crystal & space group & system & functional & surface formation energy [J/m²] \\
\hline
half-Heusler lithium zinc phosphide (211) surface & - & - & r2SCAN+rVV10 & 1.0 \\
Zr$_9$O$_2$N$_4$ (11$\bar{2}$3) surface & P$\bar{3}$c1, no. 165 & - & DFT-PBEsol & 2.0 \\
Sr2GeSe4 & P21/m & (10-1) surface & r2SCAN+rVV10 & 0.4 \\
Y2AgSe & Cmcm & (111) surface & DFT-r2SCAN & 0.8 \\